DFT results

Ni(111) with adsorbed SiOC(CH3)(CHC(CH3)(O)) by rev-vdW-DF2 → shortest adsorbate-to-substrate C–Ni bond distance 1.99 Å, shortest adsorbate-to-substrate O–Ni bond distance 2.02 Å, shortest adsorbate-to-substrate Si–Ni bond distance 2.15 Å, length of the longest C-C bond within the adsorbed species 1.51 Å, d_max(C-O) within the adsorbate 1.43 Å, adsorbate O–Si bond length 1.69 Å
cubic InP [F-43m], V_In center, net spin 1 μB at charge -2 and 0 μB at charge -3 by DD-r²SCAN + one-dimensional multiphonon theory with HSE06 coupling (remark: the carrier changes its orbital on the way; such values missed their lab check badly, and real capture can be far faster) → σ_n (direct multiphonon, 300 K, q = -2) 1.3e-17 cm²
an O vacancy holding two H in amorphous In-Ga-Zn oxide (In:Ga:Zn = 5:1:6), Fermi level at the conduction band minimum, against ½O2 and ½H2 by r2SCAN (remark: a learned potential made the glass; not checked against measurements) → standard deviation of the site-dependent formation energy for the charge state q = +2 0.44 eV
Si adatom defect in free-standing monolayer MoSe2 (2H phase) by rev-vdW-DF2 (remark: the same atoms are lower as another defect; not checked against measurements) → binding energy of the free neutral atom to the sheet (positive if bound) 1.34 eV
reaction of aqueous HF with Ge(SiH3)F2-H (a cluster model of SiGe) that breaks the Ge-H bond, 3 further explicit waters, etchant at 1 mol/L, associative path by DLPNO-CCSD(T)/CBS//B3LYP-D4 plus ωB97M-V/SMD solvation (remark: this method missed its lab check) → reactant-complex free energy at 25 °C, referenced to the free reactants 27.1 kJ mol⁻¹, Gibbs free energy difference ΔG at 25 °C of transition state 1 (Ge-F formation accompanied by H transfer) with respect to the sum of the isolated reactants 32.8 kJ mol⁻¹, free energy ΔG of the reaction intermediate referenced to infinitely separated reactants (adduct, 25 °C) 35.7 kJ mol⁻¹, G(TS2) − G(separated reactants) for the Ge–H bond-breaking and H-transfer step at 25 °C 134.5 kJ mol⁻¹, product-complex free energy at 25 °C, referenced to the free reactants 4.0 kJ mol⁻¹
monolayer MoS2 with 11.5 F per nm² adsorbed, 1.40 nm² cell by rev-vdW-DF2//r²SCAN+rVV10 (remark: a rebuilt layer, which a real surface needn't reach; its electronic state is in doubt) → vacuum-level shift ΔE_vac from the unmodified surface, with the slab-interior potential as reference 0.42 eV
4H-SiC [P63mc], vacancy of C next to a vacancy of C, in its lowest form at each charge by DD-r²SCAN (remark: not checked against measurements) → V_rel (q = 0) -1.8 Å3, slope of the defect formation energy versus biaxial strain in the (001) plane (tensile positive) for charge state 0 100 meV/%, lowest slope of formation energy vs. tensile strain among defect orientations, uniaxial stress along [100], charge 0 -99 meV/%, strain derivative of the defect formation energy for uniaxial stress along [100] (tensile strain positive), charge state 0, maximum over defect orientations 188 meV/%
HCl adsorbed on Ru(0001)-(2×2)-O with 0.25 ML O in hcp hollows, coverage 0.99 per nm², reacted: split into Cl (on Ru) and H (on Ru), 1 Cl-H bond opened by vdW-DF2 (remark: not checked against measurements; other products may be lower) → E_ads for reactive adsorption from the gas phase (negative if exothermic) -0.95 eV
nitrogen substituting for oxygen in amorphous indium gallium zinc oxide (In:Ga:Zn = 1:4:1), at an O site originally bonded to Ga at 1.82 Å, Ga at 2.03 Å, Ga at 2.18 Å, In at 2.34 Å by HSE06 (relaxed in HSE06) (remark: a learned potential made the glass; not checked against measurements, and a related check on crystals missed; one site in one model) → (0/+1) level's depth below the conduction band minimum 1.45 eV, (−1/0) level's depth below the conduction band minimum 1.53 eV, (−1/+1) level relative to the valence band maximum 1.68 eV, (0/+1) level relative to the valence band maximum 1.72 eV, (−1/0) level relative to the valence band maximum 1.64 eV
bare anatase TiO2(101), Si atom (in C3H9Si; bonded to 3 C, and to O of the surface) of reacted SiMe3Cl (split into C3H9Si (on O) and Cl (on Ti)), coverage 0.86 per nm² by r²SCAN ΔSCF on r²SCAN+rVV10 geometries (remark: not checked against measurements; other products may be lower) → Si 2p3/2 binding energy minus that of Si bonded to 3 C and one Cl in Si(CH3)3Cl gas -0.64 eV, initial-state part of the Si 2p3/2 shift (relative to Si bonded to 3 C and Cl in gaseous SiMe3Cl) 0.47 eV, final-state (screening) part of the Si 2p3/2 shift (relative to Si bonded to 3 C and Cl in gaseous SiMe3Cl) -1.11 eV
the first intermediate in the aqueous cleavage of the In-As bond of In(OH)2(H2O)-AsH2 (a cluster model of InAs) by water (helped by NH3), 3 further explicit waters, etchant at 1 mol/L, a path on which the metal first binds the new group; at this point: with the bond whole and a new group other than water on the metal by B3LYP-D4/C-PCM → In–As_LG distance (LG: leaving group) 2.590 Å, In–N bond distance (new bond) 2.266 Å, angle subtended at the central atom by the added group and the leaving group 116 deg
gas-phase dissociative electron attachment e⁻ + TiCpMe2 → TiMe2 + Cp⁻ by B2GP-PLYP-D3(BJ)//ωB97X-D3(BJ) (remark: not checked against measurements) → thermodynamic threshold energy at 0 K 2.42 eV
Mo [Im-3m], under a constant hydrostatic pressure of 8 GPa, in tension along [100], other stresses relaxed, stress and strain counted from the hydrostatic state by r2SCAN (remark: not checked against measurements) → ideal strength in tension (first peak of the true stress vs. strain curve) 33.7 GPa, engineering tensile strain at peak stress 12.5 %
amorphous Si3N4 with 4.3 NH2 and 4.3 NH per nm², reaction [C2H3O2]* + HfCl4 → Cl* + [C2H3O2]HfCl3 at a full inhibitor layer of acetic acid (bound by AcOH + NH2* → C2H3O2* + NH3; 4.3 per nm²), less one molecule per cell,, 1.16 nm² cell by r²SCAN+rVV10 (remark: not checked against measurements; its edge-sharing tetrahedra may be unusually reactive; one patch of a glass that a learned potential made; the slab has a lower form) → transition-state energy relative to the separated reactants 0.25 eV, reaction barrier from the adsorbed state 2.38 eV, reaction energy to the adsorbed products, relative to the separated reactants -1.29 eV, ΔE_r for non-interacting reactants going to non-interacting products 0.02 eV
model SiOCH: methylated a-SiO2, 2.8 Si-CH3 nm⁻², 1.4 OH nm⁻², reaction C3H9Si* + H2O → C3H10OSi + H* at a full inhibitor layer of (dimethylamino)trimethylsilane (bound by SiMe3(NMe2) + H* → SiC3H9* + C2H7N; 0.7 per nm²), 1.45 nm² cell, gas at 10 Pa by transition-state theory on ωB97M-V//r²SCAN+rVV10 (remark: r2SCAN+rVV10 missed its lab check on layers' densities and losses; one patch of a glass that a learned potential made; the slab may have a lower form) → log10 of the net rate per site in s⁻¹ at 150 °C, ignoring competing reactions -14.4, log10 of the net rate per site in s⁻¹ at 250 °C, ignoring competing reactions -11.7, log10 of the net rate per site in s⁻¹ at 350 °C, ignoring competing reactions -9.9, log10 of the net rate per site in s⁻¹ at 450 °C, ignoring competing reactions -8.5
InGaZnO4 quenched into the amorphous state at 270 K ps⁻¹, Zn atom (bonded to 3 O; 3.20 Å from the defect) at interstitial H (charge -1; as H on metal; nearest metals In at 1.8 Å, Zn at 2.0 Å, Zn at 2.5 Å, Ga at 3.2 Å and Zn at 3.2 Å) by r2SCAN (remark: such values missed their lab check; a learned potential made the glass; usually not the lowest form at this charge; includes a lasting rearrangement of the glass) → electric quadrupole interaction constant C_Q(⁶⁷Zn) 46.5 MHz, quadrupolar asymmetry 0.66
amorphous In-Ga-Zn oxide (In:Ga:Zn = 10:1:1), O atom (of a hydroxyl; neighbours Ga at 1.89 Å (which has 5 O), In at 2.18 Å (5 O); H at 0.976 Å; 0.98 Å from the defect) at interstitial H (charge -1; as a hydroxyl; nearest metals Zn at 2.3 Å, Ga at 2.4 Å, In at 2.6 Å, In at 2.6 Å and In at 2.9 Å) by HSE06 on r²SCAN geometries (remark: such values missed their lab check; a learned potential made the glass; it may ionize in a larger cell; metals trap two of the electrons, and in HSE06 such forms are almost never as stable as charge +1; includes a lasting rearrangement of the glass; the sign means little, as η is near 1) → ¹⁷O quadrupolar coupling constant C_Q 6.06 MHz, quadrupolar asymmetry 0.87
antipolar orthorhombic (Pbca) ZrO2 with In on 6.25% of the cation sites and compensating vacancies on 1.56% of the O sites, stress-free, one quasi-random Zr30In2O63 cell by r²SCAN+rVV10 (remark: not checked against measurements) → ΔE relative to the polar Pca2_1 phase -10.7 meV per formula unit
adsorbed layer of SiF on Si-terminated NiSi2(111), 1.15 nm² cell by RPBE//rev-vdW-DF2 (remark: not checked against measurements) → adlayer energy of formation normalized per adsorbate, 0.9 adsorbates per nm², reference gases HF, SiH4 and H2 -0.65 eV, adlayer energy of formation normalized per adsorbate, 5.2 adsorbates per nm², reference gases HF, SiH4 and H2 -1.12 eV, adlayer energy of formation normalized per adsorbate, 7.8 adsorbates per nm², reference gases HF, SiH4 and H2 -0.86 eV, adlayer energy of formation normalized per adsorbate, 10.4 adsorbates per nm², reference gases HF, SiH4 and H2 -0.73 eV, adlayer energy of formation normalized per adsorbate, 12.2 adsorbates per nm², reference gases HF, SiH4 and H2 -0.54 eV
reaction Rh(MeCp)(chd)(g) → Rh(s) + chd(g) + cyclo[C(CH2)CHCHCHCH](g) + 1/2 H2(g), chd: 1,3-cyclohexadiene by optB88-vdW//rev-vdW-DF2 (remark: this method missed its lab check, putting depositions too far uphill) → reaction energy without zero-point or thermal corrections 1.17 eV, thermodynamic driving force as ΔG of reaction at 200 °C, each gas at 1 bar -0.15 eV, thermodynamic driving force as ΔG of reaction at 300 °C, each gas at 1 bar -0.39 eV, thermodynamic driving force as ΔG of reaction at 400 °C, each gas at 1 bar -0.62 eV
Cu2O(100) with 5.6 bridging OH/nm² (model of native copper oxide), reaction Ru(C6H6)(chd) → C12H13Ru* + H* (by C-H scission, and then H2O leaves to the gas, taking the surface's OH with it; Ru(C6H6)(chd) = (benzene)(1,3-cyclohexadiene)ruthenium), 1.43 nm² cell, gas at 10 Pa by transition-state theory on HSE06-D3(BJ)//r²SCAN+rVV10 (remark: r2SCAN+rVV10 missed its lab check on sticking probabilities; a lower path may exist) → k_B T² d ln k/dT for the reaction from the adsorbed state at 250 °C 1.56 eV, lg(k/s⁻¹) for the reaction starting from the adsorbed state, 250 °C -1.8, log10 of the backward rate constant (s⁻¹) at 250 °C -0.9, log10 of the reaction probability per surface collision at 250 °C -10.0
the gas-phase reaction Mo(CO)5(NMe3) → Mo(CO)4(NMe3) + CO by r²SCAN-D4//PBE0-D3(BJ) (remark: this method missed its lab check) → BDE_298 158.4 kJ mol⁻¹
the gas-phase ion-pair formation e⁻ + InOI → InI⁺ + O⁻ + e⁻ by B2GP-PLYP-D3(BJ)//ωB97X-D3(BJ) (remark: not checked against measurements) → thermodynamic threshold energy at 0 K 9.73 eV
isolated Ta⁰–Ta⁰ atom pair, lowest electronic state found, relative to the separate atoms by scalar-relativistic PBE0 (remark: not checked against measurements) → V(r = 0.4 Å) 10111.7 eV, V(r = 0.45 Å) 7047.1 eV, V(r = 0.5 Å) 4955.9 eV, V(r = 0.6 Å) 2515.7 eV, V(r = 0.7 Å) 1342.9 eV, V(r = 0.8 Å) 753.4 eV